Calculated properties

Compound; Space group; Functional; Remark; ΔHf [eV atom⁻¹]
ZrSnSe4; P2/c; rev-vdW-DF2; -; -0.80
CoAsTe; P2₁3, no. 198; SCAN+rVV10; doubtful: it includes the strain energy of another functional's geometry; -0.27
InAlO₃; Cmc2₁, no. 36; r2SCAN+D3(BJ); -; -2.52
CdHgZn₃Te₅; Cm, no. 8; GGA-PBEsol; -; -0.34
Ag₁₂CuAu; Cmmm, no. 65; GGA-PBEsol; -; 0.00
Ba₄HfSn₃O₁₂; R3̄m, no. 166; N12; doubtful: it includes the strain energy of another functional's geometry; -2.46
BeHg₃TeS₃; Amm2, no. 38; PET-OMat-S (machine-learned potential); -; -0.25
MgRuCoSi; F4̄3m, no. 216; PET-OMat-S (machine-learned potential); -; -0.32